Computed values

compound & space group & observed & theory & result \\
\hline
rhombohedral thallium(I) oxide & R-3m & density = 10.36 g/cm³ (rhombohedral), cohesive energy = 2.69 eV per atom (heats of formation) & r²SCAN+rVV10 & ρ 10.40 g/cm^3; formation energy ΔEcp relative to the most competing phases -86 meV atom⁻¹; cohesive energy (E_coh) 3.20 eV per atom \\
trigonal Li2CdO2 & P-3m1 & - & r²SCAN+rVV10 & ρ 5.26 g/cm^3; cohesive energy (E_coh) 3.78 eV per atom \\
orthorhombic Fe3PdB2 & Fmm2 & - & DFT (r2SCAN) & ρ 8.26 g/cm^3; formation energy ΔEcp relative to the most competing phases 141 meV atom⁻¹; cohesive energy (E_coh) 5.19 eV per atom; DOS at the Fermi level 0.38 per eV per atom \\
RbAuCl2 & Pa-3 & - & DFT (r2SCAN) & ρ 4.43 g/cm^3; formation energy ΔEcp relative to the most competing phases 20 meV atom⁻¹; cohesive energy (E_coh) 2.99 eV per atom \\
hexagonal LaAu2Sn & P6_3/mmc & - & DFT (r2SCAN) & ρ 11.19 g/cm^3; formation energy ΔEcp relative to the most competing phases 0 meV atom⁻¹; cohesive energy (E_coh) 4.29 eV per atom; DOS at the Fermi level 0.51 per eV per atom \\
CaCr2O4 & Cmcm & CaCr2O4 (phase not stated): density = 4.8 g/cm³ (pycnometry) & r²SCAN+U & ρ 4.79 g/cm^3 \\
Si2O3I2 & P321 & - & DFT-PBE & ρ 2.78 g/cm^3; formation energy ΔEcp relative to the most competing phases 36 meV atom⁻¹; cohesive energy (E_coh) 4.91 eV per atom \\
orthorhombic silver(II) fluoride & Cmce & AgF2 (Pbca): density = 5.942 g/cm³ (293 K) & DFT (r2SCAN) & ρ 5.79 g/cm^3; formation energy ΔEcp relative to the most competing phases -63 meV atom⁻¹; cohesive energy (E_coh) 2.87 eV per atom \\
cubic SrCoH3 & Pm-3m & - & DFT (r2SCAN) & ρ 4.94 g/cm^3; formation energy ΔEcp relative to the most competing phases 47 meV atom⁻¹; cohesive energy (E_coh) 3.17 eV per atom \\
orthorhombic Cs4Ti3F12 & Immm & - & r²SCAN+U & ρ 4.46 g/cm^3; formation energy ΔEcp relative to the most competing phases 60 meV atom⁻¹ \\
Na5Fe4O9 & Imm2 & - & r²SCAN+U & ρ 3.21 g/cm^3; formation energy ΔEcp relative to the most competing phases 111 meV atom⁻¹ \\
monoclinic Fe2NiIrPt & P2/m & - & DFT (r2SCAN) & ρ 14.16 g/cm^3; formation energy ΔEcp relative to the most competing phases 58 meV atom⁻¹; cohesive energy (E_coh) 5.55 eV per atom; DOS at the Fermi level 0.49 per eV per atom \\
orthorhombic LiMnFeO3 & C222_1 & - & r²SCAN+U & ρ 3.90 g/cm^3; formation energy ΔEcp relative to the most competing phases 20 meV atom⁻¹ \\
SnSb3 & R-3m & - & DFT (r2SCAN) & ρ 6.51 g/cm^3; formation energy ΔEcp relative to the most competing phases 9 meV atom⁻¹; cohesive energy (E_coh) 2.72 eV per atom; DOS at the Fermi level 0.27 per eV per atom \\
cubic Lu3MgC & Pm-3m & - & DFT (r2SCAN) & ρ 8.28 g/cm^3; formation energy ΔEcp relative to the most competing phases -11 meV atom⁻¹; cohesive energy (E_coh) 4.78 eV per atom; DOS at the Fermi level 0.49 per eV per atom \\
tetragonal TiTaZn & P4/nmm & - & DFT (r2SCAN) & ρ 9.90 g/cm^3; formation energy ΔEcp relative to the most competing phases 108 meV atom⁻¹; cohesive energy (E_coh) 4.77 eV per atom; DOS at the Fermi level 0.66 per eV per atom \\